Simulation summary

Pt4 Si3 Sr2 in I-4m2, -3% isotropic strain within the (100) plane by r2SCAN-L (remark: doubtful: the k-mesh, or the interpolation on it, may be too coarse) → reflectance at 589 nm 47.63 %, refractive index at 589 nm 2.341, extinction coefficient at 589 nm 2.592
tin disulfide (SnS2) in P63/mmc by LDA → reflectance at 589 nm 29.90 %, refractive index at 589 nm 3.059, extinction coefficient at 589 nm 0.990, refractive index at 193 nm 1.536, extinction coefficient at 193 nm 2.815; vs expt.: SnS2 (P-3m1): refractive index = 2.85 (in the basal plane)
Ca1 P2 Pd4 Si2 Y1 in P4mm, [110] axis strained uniaxially by +1% by r2SCAN → reflectance at 589 nm 43.25 %, refractive index at 589 nm 2.411, extinction coefficient at 589 nm 2.315, refractive index at 193 nm 1.883, extinction coefficient at 193 nm 1.636
Al4 Cu1 Ir3 in P2/m by PBEsol → reflectance at 589 nm 50.78 %, refractive index at 589 nm 2.874, extinction coefficient at 589 nm 2.889, refractive index at 193 nm 2.034, extinction coefficient at 193 nm 2.017
O6 Pb1 Sn2 Sr1 in I-42m by HSE06+BSE → reflectance at 589 nm 15.81 %, refractive index at 589 nm 2.320
Ni3AlSn2 in P4/mmm, at 2.5 GPa by rSCAN → reflectance at 589 nm 53.52 %, refractive index at 589 nm 2.505, extinction coefficient at 589 nm 3.045, refractive index at 193 nm 1.308, extinction coefficient at 193 nm 2.676
MoCo3Pt4 in I4/mmm by PBEsol → reflectance at 589 nm 70.11 %, refractive index at 589 nm 3.476, extinction coefficient at 589 nm 5.146, refractive index at 193 nm 1.195, extinction coefficient at 193 nm 1.921
Ba2 Mg1 O6 Se1 in Fm-3m by HSE06 → reflectance at 589 nm 11.14 %, refractive index at 589 nm 2.002, extinction coefficient at 589 nm 0.000, refractive index at 193 nm 2.022, extinction coefficient at 193 nm 0.062
H2 La1 O4 Yb1 in Pm, (100) plane strained biaxially by -2.4%, remaining dimensions unchanged by HSE06+BSE → reflectance at 589 nm 11.45 %, refractive index at 589 nm 2.023
As1 Ga1 In1 Sb1 in Pmm2 by PBEsol → reflectance at 589 nm 40.30 %, refractive index at 589 nm 3.836, extinction coefficient at 589 nm 1.521, refractive index at 193 nm 0.809, extinction coefficient at 193 nm 2.218
Ba2 Cl1 K1 O6 in R-3m by HSE06 → reflectance at 589 nm 9.004 %, refractive index at 589 nm 1.857, extinction coefficient at 589 nm 0.000, refractive index at 193 nm 2.139, extinction coefficient at 193 nm 0.167
Al4 Ga2 P1 Sb5 in P3m1 by PBEsol → reflectance at 589 nm 41.75 %, refractive index at 589 nm 4.581, extinction coefficient at 589 nm 0.554, refractive index at 193 nm 0.826, extinction coefficient at 193 nm 2.280
mercury(II) molybdate (HgMoO4) in P2/c by PBEsol (remark: doubtful: two programs disagree under PBEsol) → reflectance at 589 nm 28.81 %
Hf2N in I41/amd, on the lattice of Ti2N by r2SCAN → reflectance at 589 nm 56.98 %, refractive index at 589 nm 3.005, extinction coefficient at 589 nm 3.450, refractive index at 193 nm 1.852, extinction coefficient at 193 nm 1.438
normal spinel magnesium aluminate, [111] axis strained uniaxially by +0.75% by r2SCAN → reflectance at 589 nm 6.548 %, refractive index at 589 nm 1.688, extinction coefficient at 589 nm 0.000, refractive index at 193 nm 1.971, extinction coefficient at 193 nm 0.138; vs expt.: unstrained MgAl2O4 (spinel, Fd-3m): refractive index = 1.718 (at 589 nm, red gem spinel)
Al1 Po2 Tl1 in I4/mcm, +3% isotropic strain within the (001) plane by PBEsol → reflectance at 589 nm 49.28 %, refractive index at 589 nm 5.003, extinction coefficient at 589 nm 1.849, refractive index at 193 nm 0.892, extinction coefficient at 193 nm 2.122
Co1 Cu2 S3 in Pmmn by PBEsol → reflectance at 589 nm 64.90 %, refractive index at 589 nm 1.284, extinction coefficient at 589 nm 3.068, refractive index at 193 nm 1.647, extinction coefficient at 193 nm 1.423
Bi3 Cd4 Rb1 in P4/mmm by TPSS → reflectance at 589 nm 52.85 %, refractive index at 589 nm 3.815, extinction coefficient at 589 nm 3.030, refractive index at 193 nm 0.528, extinction coefficient at 193 nm 1.639
B11 TiAu in P4/nmm, -3% biaxial strain in the (110) plane by TM → reflectance at 589 nm 55.06 %, refractive index at 589 nm 3.801, extinction coefficient at 589 nm 3.284, refractive index at 193 nm 1.223, extinction coefficient at 193 nm 2.545
Ag5 V2 in I4/mmm, cell parameters taken from Ti2Ag5 by AM05 → reflectance at 589 nm 65.11 %, refractive index at 589 nm 2.215, extinction coefficient at 589 nm 3.881, refractive index at 193 nm 0.892, extinction coefficient at 193 nm 1.642
Ag1 F4 Sc1 in P4/mmm by r2SCAN → reflectance at 589 nm 6.845 %, refractive index at 589 nm 1.709, extinction coefficient at 589 nm 0.000, refractive index at 193 nm 1.878, extinction coefficient at 193 nm 0.246
NiPt3Si8 in Pm-3m, +2.4% biaxial strain in the (110) plane, other dimensions held by PBEsol → reflectance at 589 nm 45.08 %, extinction coefficient at 193 nm 2.498
Cr3 O8 Sn1 in P2 by PBEsol → reflectance at 589 nm 25.56 %, refractive index at 589 nm 2.840, extinction coefficient at 589 nm 0.718, refractive index at 193 nm 1.834, extinction coefficient at 193 nm 1.653
C4 Ti2 V1 W1 in R-3m by SCAN → reflectance at 589 nm 43.52 %, refractive index at 589 nm 3.279, extinction coefficient at 589 nm 2.216, refractive index at 193 nm 2.057, extinction coefficient at 193 nm 2.412
Pb1 Pd3 in Pm-3m by v2-sregTM → reflectance at 589 nm 69.50 %, refractive index at 589 nm 3.000, extinction coefficient at 589 nm 4.831, refractive index at 193 nm 1.174, extinction coefficient at 193 nm 1.771
C1 Ge1 Si6 in Amm2 by PBEsol → reflectance at 589 nm 38.79 %, refractive index at 589 nm 4.244, extinction coefficient at 589 nm 0.485, refractive index at 193 nm 1.094, extinction coefficient at 193 nm 2.826
Cu1 O6 Sn2 Zn3 in P4mm by r2SCAN+D3(BJ) (remark: doubtful: a missing or small moment may come from starting with too little spin, or none) → reflectance at 589 nm 17.96 %, refractive index at 589 nm 2.441, extinction coefficient at 589 nm 0.249, refractive index at 193 nm 1.882, extinction coefficient at 193 nm 0.889
AgAlS2 in Amm2, on the lattice of AgAlSe2 by PBEsol (remark: doubtful: a control may not isolate what it is meant to, or may not be quite as described) → reflectance at 589 nm 20.62 %, refractive index at 589 nm 2.587, extinction coefficient at 589 nm 0.411, refractive index at 193 nm 2.109, extinction coefficient at 193 nm 1.679; vs expt.: unstrained AgAlS2 (chalcopyrite, I-42d): refractive index = 2.3
TiVCr2N4 in Pmmm, at 6 GPa by r2SCAN → reflectance at 589 nm 40.29 %, refractive index at 589 nm 2.084, extinction coefficient at 589 nm 2.109, refractive index at 193 nm 2.217, extinction coefficient at 193 nm 1.755
ordered SnS0.5Te0.5 in P4/mmm by rev-vdW-DF2 → reflectance at 589 nm 69.40 %, refractive index at 589 nm 4.218, extinction coefficient at 589 nm 5.284, refractive index at 193 nm 1.282, extinction coefficient at 193 nm 1.735
C2 Co1 La1 in P4/nmm, cell parameters taken from ScCoC2 by PBEsol → reflectance at 589 nm 59.53 %, refractive index at 589 nm 2.696, extinction coefficient at 589 nm 3.604, refractive index at 193 nm 2.147, extinction coefficient at 193 nm 1.931
L12 PtNi3 in Pm-3m, under +3.6% shear between [110] and [001] by MVS → reflectance at 589 nm 69.17 %, refractive index at 589 nm 2.512, extinction coefficient at 589 nm 4.501, refractive index at 193 nm 1.269, extinction coefficient at 193 nm 1.637